Calculated properties

With HSE06 hybrid DFT, we obtain for Pb15CrS32 in I4 a calculated density of 6.06 g/cm^3 and a decomposition energy ΔEd (compound minus competing phases) of 85 meV/atom.
Calculations on Cu16Ga16TeSe16S15 in P2 with r²SCANh yield a magnetic moment per atom of 0.00 μ_B/atom.